DFT results

Measurements on BiCrO3 (C2/c) find a saturation moment per atom of 0.01 μB (in a saturating field, approximate weak net moment of antiferromagnet, below 120 K). When orthorhombic bismuth chromite is calculated with r²SCAN+U+rVV10, the total magnetic moment per atom is 0.00 Bohr magnetons per atom.
When tetragonal Al2CuRh3 (#123) is calculated with RPBE, the energy of hydrogen adsorption with the revised Perdew–Burke–Ernzerhof (RPBE) functional is -0.44 eV.
We ran r2SCAN on CsCl-type TlLa and found that its E_f is -0.54 eV/atom.
We ran r2SCAN on monoclinic Sc2Ba2O5 (#12) and found that its mass per unit volume is 4.96 g/cm3, its decomposition energy ΔE_d (compound minus competing phases) is 71 meV atom⁻¹ and its cohesion energy is 6.28 eV/atom.
When interstitial F in SrCa3Ti4O12 (Pm) is calculated with r²SCAN, against HSE06's band edges, the position of the defect's donor level below E_CBM is 1.57 eV, the ionization energy of the deepest defect level, measured from the nearer band edge is 1.57 eV and the acceptor level position above E_v is 2.29 eV.
When tetragonal Al2InDy5 (#140) is calculated with r2SCAN (remark: 4f moments left out; the magnetic order is undecided), the total magnetic moment per atom is 0.13 Bohr magnetons per atom.
When cubic AlAcO3 (#221) is calculated with r²SCAN+rVV10, the elastic shear modulus is 139 GPa and the Young modulus is 340 GPa.
We ran r2SCAN on V36Rh17AlC18 (P-6m2) and found that its E_f is -0.55 eV/atom.
When rosiaite (lead metaantimonate) is calculated with r2SCAN, the total magnetic moment per atom is 0.00 Bohr magnetons per atom.
When the (011) surface of Ta3Mo (Immm) is calculated with r2SCAN, the surface energy per unit area is 2.99 J/m².
When a (0001) slab of rhombohedral GaBi2Se4 (#166) is calculated with optB88-vdW, the electron work function is 5.38 eV.
We ran HSE06 on orthorhombic Ag3Tb2CsSe5 (#63) (remark: 4f levels left out) and found that its theoretical energy gap is 2.06 eV.
When Ga3BN4 (Cm) is calculated with an optimally tuned hybrid (PBE-based, with a spin-orbit correction), the theoretical lowest direct band gap minus fundamental band gap from the optimally tuned hybrid is 0.00 eV.
We ran r2SCAN on a (331) slab of cubic AlCu7 (#225) and found that its surface energy per unit area is 1.77 J/m².
We ran r2SCAN on the (001) surface of BaNiAl4 (Pmma) (no spin) and found that its electron work function is 1.92 eV.
We ran r2SCAN on trigonal GaW2 (#164) and found that its mass per unit volume is 15.64 g/cm3, its decomposition energy ΔE_d (compound minus competing phases) is 233 meV atom⁻¹, its cohesion energy is 6.07 eV/atom and its electronic DOS g(E_F) is 0.57 per eV per atom.
We ran r²SCAN+rVV10 on Bi3InS6 (P21/m) and found that its volume is 25.1 Å³/atom.
When tetragonal Ni2PrSi2 (#139) is calculated with r2SCAN, the energy cost of the most favourable interchange of two atoms of different species is 1.87 eV.
When a (010) slab of monoclinic InCu2Se2S (#9) is calculated with r2SCAN, the surface energy per unit area is 0.47 J/m².
We ran r2SCAN on a (10-1) slab of triclinic Ni7Ta3 (#2) (spin-unpolarized) and found that its electron work function is 4.65 eV.
We ran r2SCAN on triclinic RuGa15Cu16Se24S8 (#1) and found that its mass per unit volume is 5.36 g/cm3, its decomposition energy ΔE_d (compound minus competing phases) is 30 meV atom⁻¹, its cohesion energy is 3.62 eV/atom and its electronic DOS g(E_F) is 0.00 per eV per atom.
When MgNb2O6 (P21/c) is calculated with r2SCAN, the compression modulus is 155 GPa.
When Pt7Sn8TcS8 (P1) is calculated with HSE06, the theoretical energy gap is 0.65 eV.
We ran r2SCAN on orthorhombic NiTbSi2 (#63) (remark: 4f moments left out) and found that its total magnetic moment per atom is 0.00 Bohr magnetons per atom.
We ran r2SCAN on triclinic ReLa3SrSi5O18 (#1) and found that its theoretical energy gap is 1.47 eV.
When trigonal TaZrTe4 (#164) is calculated with r²SCAN+D4, the mass per unit volume is 7.38 g/cm3, the decomposition energy ΔE_d (compound minus competing phases) is 42 meV atom⁻¹ and the electronic DOS g(E_F) is 0.57 per eV per atom.
We ran r2SCAN on monoclinic Sc5O2 (#12) and found that its compression modulus is 102 GPa.
When interstitial hydrogen in orthorhombic InCs3As2 (#72) is calculated with the study of a defect (r²SCAN+rVV10, against HSE06's band edges), the formation energy of the defect with the Fermi level at mid-gap, under growth conditions that favour it is 0.84 eV.
When a (011) slab of orthorhombic AlHf3C (#63) is calculated with r2SCAN, the electron work function is 3.73 eV.
When monoclinic TaSc5C4 (#8) is calculated with r²SCAN+rVV10, the total magnetic moment per atom is 0.07 Bohr magnetons per atom.
When Cu2Nb3Se6 (Cmc21) is calculated with r²SCAN+rVV10, the mass per unit volume is 6.75 g/cm3, the decomposition energy ΔE_d (compound minus competing phases) is 1 meV atom⁻¹, the cohesion energy is 4.91 eV/atom and the electronic DOS g(E_F) is 0.32 per eV per atom.
We ran r2SCAN on tetragonal GaZn3Sr (#107) and found that its elastic shear modulus is 31 GPa and its Young modulus is 80 GPa.